First-principles data

the (211) twin boundary in C54 TiSi2, with a the shortest axis and c the longest by RPBE (remark: not checked against measurements) => grain boundary energy 1.505 J/m²
Σ65 (810)[001] symmetric tilt grain boundary in fcc Al by DFT (r2SCAN) (remark: this method missed its lab check) => grain boundary energy 0.589 J/m², excess volume per area 0.30 Å